NbW₂Mo₃(010) slab in #65, 9.5 Å thick layer by PBEsol -> work function 4.08 eV
Zr₂Nb₂C₃(001) slab in #12, 10.7 Å thick layer by r2SCAN -> work function 3.59 eV
Y₂BiTe(112̄0) slab in #166, 4.4 Å thick layer by r²SCAN+D3(BJ)-ATM+SOC -> work function 3.26 eV
Hf₂ZrC₂N(112̄0) slab in #156, 4.9 Å thick layer by LDA -> work function 3.31 eV
SrAgCrTe3 in P21/m, (010) surface, 6.3 Å film by LDA -> work function 4.15 eV
Hf3Se2 in I4/mmm, sheet, 2 layers by optB86b-vdW (remark: doubtful) -> work function 4.05 eV
Ti₄AgZn, thin film exposing the (110) face, thickness of about 8 Å, with substitution of the outermost Ag by Cu by HSE06 (remark: doubtful: the cells may be in different spin or electronic states, so their differences needn't come from the stated change) -> work function 3.66 eV
TiGe in Cmcm, (001) surface, 16.5 Å film by vdW-DF2 -> work function 3.93 eV
Ta₂MoCo(110) slab in #123, 4.5 Å thick layer by vdW-DF-C09 -> work function 4.16 eV
HfCo₄Ge₆(001) slab in #121, 12.8 Å thick layer by HSE06 -> work function 5.10 eV
Hf₃Ta₂Se₁₀ in #12, atomically thin sheet, layer count 2 by r²SCAN+D3(BJ) -> work function 5.27 eV
CoPt₂Pd₂(110) slab in #139, 5.7 Å thick layer by r2SCAN -> work function 5.09 eV
CoAl5 in P-3m1, (10-10) surface, 12.1 Å film by optB88-vdW -> work function 3.90 eV
TiWCu, thin film exposing the (100) face, thickness: approx. 8 Å, indexing: ordered cell, substitution: Ni for outermost Cu by N12 -> work function 3.51 eV
MgLa₂P₂, thin film exposing the (100) face, thickness: approx. 12 Å, indexing: ordered cell, substitution: Sm for outermost La by HSE06 -> work function 2.87 eV
CaS₂O₆, Na_Ca in a sheet, on 1 of 4 sublattice sites by LDA -> work function 8.04 eV